Q: What does r2SCAN meta-GGA give for V_O with 2 added H near the m-HfO$_2$(001)/a-SiO$_2$ interface (m-HfO$_2$ side of interface 2, defect-interface separation 0.5 Å) (remark: one site in one model; the passivant doesn't stay bonded at the defect; a nearby site is lower; a lower state of another sort isn't counted; includes a wider rearrangement of the stack; the same calculation in HSE06 missed its lab check)?
A: The trap level E$_t$(+4/+2) above E$_V$ of monoclinic HfO$_2$ is 1.41 eV.

Task: estimate the HISS result for an As DB [one Al, one Ga, one In back-bonded] near the Al$_2$O$_3$/As-terminated In$_{0.5}$Ga$_{0.5}$As(001) interface (1.0 Å into the In0.5Ga0.5As from interface 2, the lower As-terminated (001) face of In0.5Ga0.5As against Al2O3, total charge 0, reaction: As-H + H′2 → As-H′ + HH′) (remark: one path at one site in one model; an end point may not be fully relaxed; not checked against measurements).
Answer: E(initial) w.r.t. isolated passivated site (q = 0) + gas-phase H$_2$ 0.28 eV

Task: estimate the harmonic transition-state theory on RPBE//rev-vdW-DF2 result for the reaction SiHOC(CF3)(CHC(CF3)(O))* → hfac* + SiH* on Ir(211) (hfac: hexafluoroacetylacetonate).
Answer: log10 k$_f$(200 °C) in s⁻¹ 8.0, log10 k$_f$(300 °C) in s⁻¹ 8.8, log10 k$_f$(400 °C) in s⁻¹ 9.4 and log10 of the reverse rate constant in s⁻¹ at 300 °C, per site at unit coverages 0.1

Task: estimate the transition-state theory on rev-vdW-DF2//r2SCAN+rVV10 result for the reaction N-H* + HfCp(NMe2)3 → N-Hf(C5H5)(NMe2)2* + HNMe2 (HfCp(NMe2)3 = (cyclopentadienyl)tris(dimethylamido)hafnium) at a full inhibitor layer of acetylacetone (enol) (bound by Hacac + NH2* → C5H7O2* + NH3; 3.4 per nm²) on amorphous Si3N4 with 4.3 NH2 and 4.3 NH per nm² (1.16 nm² cell, gas at 10 Pa) (remark: not checked against measurements; from a constrained structure, not a true saddle; its edge-sharing tetrahedra may be unusually reactive; one patch of a glass that a learned potential made; the slab has a lower form; with estimated vibrations).
Answer: log10 of the surface reaction rate constant relative to the adsorbed state, k in s⁻¹, T = 250 °C -63.2

Task: estimate the optB88-vdW//PBE0-D3(BJ) result for the gas-phase reaction Al(N(CH3)2)2(EtCp) → AlH(N(CH3)2)(EtCp) + CH3NCH2 (remark: the same calculation in ωB97M-V missed its lab check on main-group barriers).
Answer: activation enthalpy of an individual reaction step at 298 K 144.9 kJ/mol

Task: estimate the LAK on r2SCAN geometries result for an O atom (bonded to 3 In and 1 Zn; 2.80 Å from the defect) at an O vacancy holding one H (charge +1; as H on metal; the missing O was bonded to 4 In; nearest metals In at 1.9 Å, In at 2.2 Å, In at 2.5 Å, Zn at 2.9 Å and In at 2.9 Å) in non-crystalline In-Zn oxide of metal composition In:Zn = 1:2 (remark: such values missed their lab check; a learned potential made the glass).
Answer: ¹⁷O C_Q -3.26 MHz

Task: estimate the DFT (PBEsol) result for Gd- and Ta-codoped o-Hf$_{0.5}$Zr$_{0.5}$O$_2$ (Pca2₁), Gd at 3.12% and Ta at 3.12% of the cation sublattice (mechanically free, single Hf$_{15}$Zr$_{15}$GdTaO$_{64}$ SQS, monodomain, long axis as 1, polarization as 3, sign of P taken from the fluorite reference) (remark: not checked against measurements).
Answer: elastic constant C$_{11}$ 368 GPa, elastic constant C$_{22}$ 383 GPa, elastic constant C$_{33}$ 368 GPa, elastic constant C$_{23}$ 127 GPa, elastic constant C$_{13}$ 113 GPa and elastic constant C$_{12}$ 147 GPa

Q: What does r2SCAN+rVV10 give for Co(CO)$_3$(NO) on unpassivated, bare Cu(111) (1.14 intact molecules per nm²)?
A: The largest adsorption-induced change in Co-C bond length is 0.032 Å.

Q: What does detailed balance with unit sticking on RPBE//rev-vdW-DF2 give for SiCl2 adsorbed on Si-terminated ZrSi2(021) (axes c < a < b) (remark: the same calculation in rev-vdW-DF2 missed its lab check on binding energies)?
A: The log10 k$_{des}$ (s⁻¹) at 200 °C is -0.1, the log10 k$_{des}$ (s⁻¹) at 300 °C is 2.8 and the log10 k$_{des}$ (s⁻¹) at 400 °C is 4.8.

Q: What does transition-state theory on optB88-vdW//r2SCAN+rVV10 give for the reaction C4H7O* → C3H7* + CO* at a full inhibitor layer of butanal (bound by butanal → C4H7O* + H*; 3.8 per nm²) on clean (001) surface of C54-TiSi$_2$ (slab cell with a surface area of 1.57 nm²) (remark: r2SCAN+rVV10 missed its lab check on layers' densities and losses; the slab has a lower form)?
A: The Arrhenius activation energy of the forward reaction at 250 °C is 1.42 eV, the log10 of the forward rate constant in s⁻¹ at 250 °C is -0.2 and the log10(forward TOF / s⁻¹) at 250 °C, without the back reaction is -0.2.

Task: estimate the PBE0-D3(BJ)//ωB97X-D3(BJ) result for the gas-phase dissociative ionization e⁻ + Ge(OEt)4 → Ge(OEt)3 + OEt⁺ (rearranged) + 2 e⁻ (remark: not checked against measurements).
Answer: E$_{th}$ (thermochemical, 0 K) 10.06 eV

Task: estimate the rev-vdW-DF2 result for the reaction CH3OH* → CH2OH* + H* on Al-terminated Al3Ti(110) (remark: this method missed its lab check).
Answer: E$_a$ from the adsorbed reactant 1.69 eV and transition-state level on the energy profile, with the gas-phase reactant as zero 1.00 eV

Q: What does r2SCAN + T-matrix and Boltzmann transport give for interstitial P in Ge-I (defect charge +1, concentration 1e20 cm⁻³, carrier-phonon scattering not included) (remark: this method missed its lab check on dopants that give free carriers)?
A: The average rate of phonon scattering by defects at 0.5 THz is 1.4 ns⁻¹, the average rate of phonon scattering by defects at 1 THz is 180 ns⁻¹, the average rate of phonon scattering by defects at 1.5 THz is 58 ns⁻¹, the average rate of phonon scattering by defects at 2 THz is 88 ns⁻¹, the average rate of phonon scattering by defects at 3 THz is 73 ns⁻¹ and the average rate of phonon scattering by defects at 4 THz is 62 ns⁻¹.

Task: estimate the rev-vdW-DF2 result for atomic O adsorbed on Al/Ni-terminated NiAl(110) precovered with 4.3 CO per nm² (lateral cell area: 0.94 nm²).
Answer: shortest O–Al bond length between adsorbate and surface 1.81 Å and shortest O–Ni bond length between adsorbate and surface 2.02 Å

Q: What does transition-state theory with Eckart tunneling on ωB97M-V//ωB97X-D3(BJ) give for the addition channel of the gas-phase MoOCl$_3$ + H$_2$ reaction leading to MoH(OH)Cl$_3$ (remark: not checked against measurements; may be far slower at low pressure)?
A: The log₁₀ of the second-order rate constant (cm³ molecule⁻¹ s⁻¹) in the infinite-pressure limit at 100 °C is -34.8, the log₁₀ of the second-order rate constant (cm³ molecule⁻¹ s⁻¹) in the infinite-pressure limit at 200 °C is -30.3, the log₁₀ of the second-order rate constant (cm³ molecule⁻¹ s⁻¹) in the infinite-pressure limit at 300 °C is -27.2 and the log₁₀ of the second-order rate constant (cm³ molecule⁻¹ s⁻¹) in the infinite-pressure limit at 400 °C is -25.0.

Q: What does PBEsol on HSE06 geometries give for the Mg–O complex (Mg$_\text{Zn}$–O$_\text{i}$) in ZnGaInO$_4$ in P2/m, monoclinic (Ga and Zn ordered in rows, charge +1, spin 1/2, about Cs symmetry, nucleus: Zn with 4 O at 1.98 to 2.00 Å, 3.08 Å from the atom with the most spin, mean of 2 alike) (remark: the isotropic part lacks core polarization)?
A: The a$_{iso}$(⁶⁷Zn) is -1.10 MHz and the axial component (A∥ − A$_{iso}$)/2 of the ⁶⁷Zn hyperfine tensor is 0.12 MHz.